First-principles data

HSE06 run on potassium metaplumbate (Cmc21) finished: formation energy = -1.2 eV per atom
r2SCAN run on bismuth scandium oxide (R3c) finished: formation energy = -2.5 eV per atom
r2SCAN run on Nb4FeSi (P4/mcc) finished: formation energy = -0.3 eV per atom
PBEsol run on Heusler ScPd2Al finished: formation energy = -1.0 eV per atom
r2SCAN run on sodium hexafluorotantalate (Fm-3m) finished: formation energy = -3.5 eV per atom
r2SCAN run on Tl3AlF6 (Fm-3m) finished: formation energy = -2.7 eV per atom
r2SCAN run on CeRuC2 (Cmcm) finished: formation energy = -0.3 eV per atom
r2SCAN run on Bi2 Os1 (Pnnm) finished: formation energy = 0.4 eV per atom